Calculated properties

crystal; space group; system; theory; result
SnCdSe2; R-3m; on the lattice of SnZnSe2; r2SCAN; density of states N(E) averaged over approximately E_F ± 0.2 eV 0.090 states/eV per atom
TaVN2; P-6, hexagonal; ε_biax = -2% in the (0001) plane; PBE; "density of states N(E) averaged over approximately E_F ± 0.4 eV 0.250 states/eV per atom; E_strain 18.34 meV atom⁻¹; average in-plane normal stress (+ tensile, − compressive) -13.79 GPa"
ordered Sc0.25Ga0.25Al0.5N; Pm, monoclinic; ε_biax = +1.5% in the (010) plane; PBE; electron effective mass m* 0.31 m0
sodium tetrathiostannate; P-421c, tetragonal; uniaxial [110] strain of -2%; LDA; electron effective mass m* 0.28 m0